Simulation summary

| formula | space group | case | method | theoretical band gap [eV] | experiment |
|---|---|---|---|---|---|
| C12H10CuN12 | P-1 | +1.5% biaxial strain in the (001) plane | rVV10 | 1.04 | - |
| ScCo2 | Fd-3m | on the lattice of UCo2 | PBEsol+SOC | 0.00 | unstrained ScCo2 (MgCu2 type, Fd-3m): band gap 0 eV (a metal, no gap) |